rev-vdW-DF2 run on dissociation of adsorbed HCOO into adsorbed HCO and O on Pt(111) finished: C-O distance in the transition state (breaking bond) = 2.00 Å, magnitude of the transition state's imaginary frequency (rigid slab) = 216 cm-1, net Bader charge on the adsorbate in the transition state = -0.70 e, zero-point correction to the forward barrier = -0.08 eV
rev-vdW-DF2 run on dissociation of adsorbed CH3OH to adsorbed CH3 and OH on the Ru(0001) surface with CH2CHCHCH2 preadsorbed at a coverage of 2.0 nm⁻², lateral cell area: 1.02 nm² (remark: a structure isn't fully relaxed; a lower path, on which other bonds change too, may exist) finished: C-O distance in the transition state (breaking bond) = 2.61 Å, magnitude of the transition state's imaginary frequency (rigid slab) = 150 cm-1, net Bader charge on the adsorbate in the transition state = -0.52 e, zero-point correction to the forward barrier = -0.21 eV
rev-vdW-DF2 run on dissociation of adsorbed CCCH2O into adsorbed CH2CC and O on Ir(100) finished: C-O distance in the transition state (breaking bond) = 2.16 Å, magnitude of the transition state's imaginary frequency (rigid slab) = 364 cm-1, net Bader charge on the adsorbate in the transition state = -1.01 e, zero-point correction to the forward barrier = -0.10 eV